DFT results

According to rev-vdW-DF2, the (001) surface plane of HfAuIn (Cmcm, orthorhombic) (film thickness 6.8 Å) has a calculated electronic band gap of 0.00 eV.
At the r2SCAN level, Co3LiGa2 (P4/mmm) (remark: doubtful) shows a calculated electronic band gap of 0.00 eV.
According to PBEsol, the point defect P<sub>Te</sub> (site 2 of 2) in Y<sub>3</sub>SnTe<sub>2</sub> (C2/c, monoclinic) (1 out of 12) has a D(E) averaged from about 0.4 eV below to about 0.4 eV above E<sub>F</sub> of 0.306 states/eV per atom.
According to HSE06, the point defect Au<sub>Ru</sub> in NbRu<sub>2</sub>Cu (P4/mmm, tetragonal) (1 out of 16) has a substitution energy of -0.11 eV.
At the HSE06 level, the (010) surface of IrPTe (Pmn21) (19.6 Å film) (remark: doubtful) shows a work function Φ of 4.88 eV.
According to PBEsol, the (010) surface plane of Zr<sub>3</sub>Pt<sub>3</sub>ZnAl<sub>2</sub> (Amm2, orthorhombic) (film thickness 12.2 Å) has a γ<sub>surf</sub> of 2.22 J/m2.
According to r²SCAN+D3(BJ)-ATM, the point defect Ge<sub>Cu</sub> (q = 0) (site 2 of 3) in Cu<sub>5</sub>Ge (C2/m, monoclinic) (36-site supercell, μ_Cu at the Cu-rich limit) (remark: doubtful: it includes the strain energy of another functional's geometry) has a formation energy of 0.69 eV.
According to PET-OMAD-S (machine-learned potential), Rh2In2Sn (P-3m1) has an average volume per atom of 18.9 Å3/atom.
At the PBEsol level, a film, in (010) orientation, of NbW (roughly 11 Å in thickness, a {100} face of the cubic parent, outermost tungsten substituted with tantalum) shows a D(E) averaged from about 0.2 eV below to about 0.2 eV above E<sub>F</sub> of 1.094 states/eV per atom.
According to HISS, the (110) surface plane of Sr<sub>2</sub>MgSn (Fm-3m, cubic) (film thickness 8.5 Å) has a calculated electronic band gap of 0.00 eV.
According to MACE-MPA-0 (machine-learned potential), the (100) surface plane of NbNi<sub>2</sub>Al<sub>5</sub> (I4/mmm, tetragonal) (film thickness 3.9 Å) has a γ<sub>surf</sub> of 1.81 J/m2.
At the HSEsol level, Ir4BiSb3Se4 (R3) shows a strong optical absorption onset E<sub>onset</sub> at 10 μm⁻¹ of 2.097 eV, a reflectivity at 589 nm of 45.85 %, a real refractive index (589 nm) of 5.148, an extinction coefficient at 589 nm of 0.481, a real refractive index (193 nm) of 1.808 and an extinction coefficient at 193 nm of 2.574.
According to SOGGA11, SnSi<sub>5</sub>CGe<sub>5</sub> (Pmm2, orthorhombic) has a D(E) averaged from about 0.4 eV below to about 0.4 eV above E<sub>F</sub> of 0.168 states/eV per atom.
At the r2SCAN level, RhCuZn<sub>6</sub> (Pmm2, orthorhombic) shows a length of lattice vector a of 4.262 Å, a b-axis length of 5.288 Å and a lattice parameter c of 4.735 Å.
At the HSE06 level, Mo<sub>3</sub>Pt<sub>5</sub> (Cmmm, orthorhombic) shows a calculated electronic band gap of 0.00 eV.
At the HSEsol level, the (110) surface plane of Ni<sub>5</sub>Ge (Cmme, orthorhombic) (film thickness 6.0 Å) (remark: doubtful) shows a work function Φ of 4.71 eV.
According to r2SCAN, NbMn<sub>4</sub>In (F-43m, cubic) has a D(E) averaged from about 0.4 eV below to about 0.4 eV above E<sub>F</sub> of 0.589 states/eV per atom, a DOS spin polarization near E<sub>F</sub> of -14.59 % and a highest spin magnetic moment among all atomic sites of 3.848 Bohr magnetons.
According to HSE06, the (10-10) surface plane of dihafnium nitride (P-3m1, trigonal) (film thickness 8.3 Å) has a work function Φ of 3.57 eV.
According to r2SCAN, Pd<sub>5</sub>Au<sub>4</sub>Bi (P4/mmm, tetragonal) has an average volume per atom of 17.1 Å3/atom.
According to PBEsol+DMFT, the point defect P<sub>N</sub> (site 7 of 7) in V<sub>2</sub>W<sub>6</sub>CN<sub>7</sub> (P3m1, trigonal) (x_P = 4.76%) has a largest screened d-shell local moment in the paramagnetic phase of 0.204 Bohr magnetons and a highest instantaneous on-site magnetic moment of the d electrons of 1.760 Bohr magnetons.
At the HSE06 level, LiAlS2 (I-42d) shows a calculated electronic band gap of 4.60 eV.
According to r²SCAN+SOC, the (110) surface plane of Ir<sub>5</sub>Pt (P4/mmm, tetragonal) (film thickness 5.8 Å) has a D(E) averaged from about 0.2 eV below to about 0.2 eV above E<sub>F</sub> of 1.254 states/eV per atom.
At the HSE06 level, a film, in (10-10) orientation, of tin arsenide (around 10 Å in thickness) shows a work function Φ of 4.85 eV.
At the r²SCAN-L level, Hf4Ir3Cu (I4/mmm) shows a D(E) averaged from about 0.4 eV below to about 0.4 eV above E<sub>F</sub> of 0.588 states/eV per atom.